compound & space group & case & functional & result \\
\hline
ZrTa$_{2}$N$_{2}$ (01$\bar{1}$5) surface & R$\bar{3}$m, No. 166 & - & PBEsol & surface energy 1.92 J/m2 \\
bismuth chromite & Ima2, No. 46 & - & r2SCAN+U & largest altermagnetic splitting 0.31 eV; mean altermagnetic splitting 0.056 eV; lead of the best altermagnetic order over the best other 0.0 meV per magnetic atom \\
MgV$_{3}$N$_{4}$ & P6$_{3}$/mmc, No. 194 & - & r²SCAN & volume 8.7 Å³/atom \\
TiGeMoO$_{6}$ & P4$_{2}$nm, No. 102 & - & r2SCAN+U & largest atomic moment 1.10 μB; magnetisation 0.00 T; lead of parallel spins over the best other order -16 meV per magnetic atom \\
Sc$_{3}$Pt$_{2}$In$_{3}$ & P$\bar{6}$2m, No. 189 & - & r²SCAN & energy of formation -0.96 eV/atom \\
CaVO$_{3}$ & P4mm, No. 99 & transition: Néel & HSE06 fit to orders, Monte Carlo & Néel temperature by the fit to orders in HSE06 56 K \\
Sm$_{16}$AsS$_{15}$ & P4/mmm, No. 123 & - & the free ion's multiplets & free f ion's effective moment at 300 K 1.6 μB \\
phosphorus(III) fluoride & P6$_{3}$, No. 173 & - & r2SCAN+rVV10 & density 1.95 g/cm³; energy above competing phases 66 meV/atom; cohesive energy 4.03 eV/atom \\
Ti$_{4}$CO$_{2}$ & Pmmm, No. 47 & NSP calculation & r2SCAN+rVV10 & theoretical band gap 0.00 eV \\
MgCdAs8 & P-1 & start: HSE06 & G₀W₀@HSE06 with spin-orbit coupling & margin of the class by G0W0 1.00 eV; inversion energy by G0W0 (negative if inverted) 1.00 eV; lasting inversion energy by G0W0 1.00 eV \\
Ba$_{3}$Fe$_{4}$O$_{9}$ & Im$\bar{3}$, No. 204 & - & r2SCAN+U & theoretical band gap 2.51 eV \\
MnTi$_{2}$GeO$_{6}$ & P1, No. 1 & - & r2SCAN+U & energy of formation -2.54 eV/atom \\